Computed values

Crystal, Space group, Case, Functional, Result
Ga2In4As3Sb3, Pm, "neutral antimony on the arsenic site (site 3 of 3), 24-atom host supercell", PBEsol, density of electronic states g(E) within roughly 0.4 eV on either side of the Fermi level 0.074 states/eV per atom
Ruddlesden-Popper Ba2ZrO4, I4/mmm, "Si substituting for O (next to 1 Zr), 1 in 20", r2SCAN+rVV10, substitutional energy 8.95 eV